First-principles data

compound & functional & remark & energy of the quartet relative to the doublet [kJ/mol] \\
\hline
gaseous Rh(NH2)4F2 & PBE0-D3(BJ)//ωB97X-D3(BJ) & spin-contaminated & 35.5 \\